crystal, symmetry, system, theory, remark, result
AlN (aluminium nitride), "P6_3mc, #186", "periodically ordered alloy containing 1 Ga_Al per 8 Al lattice sites, wurtzite, charge-neutral Al7GaN8 supercell, space group P3m1, uniaxial tension along [0001], other stress components relaxed", r2SCAN meta-GGA, -, true stress at 1% tensile strain 3.60 GPa; true stress at 2.5% tensile strain 9.11 GPa; true stress at 5% tensile strain 18.2 GPa; true stress at 7.5% tensile strain 26.7 GPa; true stress at 10% tensile strain 34.0 GPa; true stress at 12.5% tensile strain 39.3 GPa
Si (elemental silicon), "Fd-3m, #227", "periodically ordered alloy containing 1 C_Si per 32 Si lattice sites, electrically neutral I-43m cell of Si31C, tensile test along [111], fully relaxed apart from the imposed strain", r2SCAN meta-GGA, -, true stress at 12.8% tensile strain 19.3 GPa
SiC (carborundum), "P6_3mc, #186", "4H polytype, uniaxial strain perpendicular to (11-20), fixed lateral lattice parameters", r2SCAN meta-GGA, -, true stress at 18% tensile strain 54.3 GPa; true stress at 21% tensile strain 57.1 GPa; true stress at 24% tensile strain 58.6 GPa; true stress at 27% tensile strain 59.0 GPa; true stress at 30% tensile strain 58.6 GPa; true stress at 33% tensile strain 57.4 GPa
Ge, Fd-3m, "ordered alloy with B on 1 of 16 Ge sites, neutral Ge15B cell of symmetry F-43m, in tension along [111], other stresses relaxed", RPBE, -, true stress at 13.8% tensile strain 10.8 GPa; true stress at 14.5% tensile strain 11.0 GPa; true stress at 15% tensile strain 11.0 GPa; true stress at 15.3% tensile strain 10.8 GPa; true stress at 15.6% tensile strain 10.6 GPa; true stress at 16.2% tensile strain 10.8 GPa
TaN (tantalum(III) nitride), "P-6m2, #187", "WC structure, strained along the (0001) normal, in-plane lattice vectors fixed", r2SCAN meta-GGA, past the first instability in r2SCAN, true stress at 15% tensile strain 85.9 GPa; true stress at 18% tensile strain 95.4 GPa; true stress at 21% tensile strain 103.0 GPa; true stress at 24% tensile strain 108.8 GPa; true stress at 27% tensile strain 113.1 GPa; true stress at 30% tensile strain 116.0 GPa